Simulation summary

LiTaN2 [C2/c, no. 15] was studied in r2SCAN meta-GGA, where its ΔEf equals -1.3 eV/atom.

Within r2SCAN meta-GGA, Ag4Au4Te [I4/mmm] is found to have a ΔEf of 0.0 eV/atom.

La2RhGa2 [C2/m, no. 12] was studied in r2SCAN meta-GGA, where its ΔEf equals -0.8 eV/atom.

Ba3Zn3Bi [P63/m] was studied in r2SCAN meta-GGA, where its ΔEf equals -0.5 eV/atom.

Ce2Cu2O2TeSe [P4mm] was studied in r2SCAN meta-GGA, where its ΔEf equals -2.1 eV/atom.

Y12InGa7 [I4/mcm] was studied in r2SCAN meta-GGA, where its ΔEf equals -0.7 eV/atom.

Within r2SCAN meta-GGA, NaScB14 [Imma, no. 74] is found to have a ΔEf of -0.3 eV/atom.

MnCr2HfS6 [R3] was studied in r2SCAN meta-GGA, where its ΔEf equals -1.2 eV/atom.

Within r2SCAN+rVV10, AgGeTe2 [Pmn2_1, no. 31] is found to have a ΔEf of 0.0 eV/atom.

Within r2SCAN meta-GGA, Ni2CuZn [Cm, no. 8] is found to have a ΔEf of -0.1 eV/atom.

Within r2SCAN meta-GGA, YZrMo4 [F-43m, no. 216] is found to have a ΔEf of 0.0 eV/atom.

CuPt3O6 [Cmmm, no. 65] was studied in r2SCAN+U, where its ΔEf equals -0.7 eV/atom.

Na2TlHoBr6 [R3, no. 146] was studied in r2SCAN+rVV10, where its ΔEf equals -1.7 eV/atom.

Within r2SCAN+U, NaCr(CO3)2 [R-3, no. 148] is found to have a ΔEf of -1.9 eV/atom.

Sr2Ir3PdSn4 [P-4m2, no. 115] was studied in r2SCAN meta-GGA, where its ΔEf equals -0.6 eV/atom.

Within r2SCAN+rVV10, Sn2(OH)2Cl6·5H2O [C2/c, no. 15] is found to have a ΔEf of -1.2 eV/atom.

Nb2S [C2/m, no. 12] was studied in r2SCAN meta-GGA, where its ΔEf equals -0.8 eV/atom.

Within r2SCAN+U+rVV10, TlMoCl6 [R-3m, no. 166] is found to have a ΔEf of -1.0 eV/atom.

Within r2SCAN meta-GGA, Hf2InC [R-3m] is found to have a ΔEf of -0.8 eV/atom.

Ti5NbGa4 [P4/mmm] was studied in r2SCAN meta-GGA, where its ΔEf equals -0.4 eV/atom.

Within r2SCAN meta-GGA, V4Mn3Fe [Pmmm, no. 47] is found to have a ΔEf of -0.2 eV/atom.

CsHgAmSe3 [Cmcm, no. 63] was studied in r2SCAN+rVV10, where its ΔEf equals -1.3 eV/atom.

Within r2SCAN+rVV10, BeC4O4·4H2O [Cmcm, no. 63] is found to have a ΔEf of -1.1 eV/atom.

Within r2SCAN meta-GGA, ordered Hf0.5Ti0.5Ga [I4_1md, no. 109] is found to have a ΔEf of -0.5 eV/atom.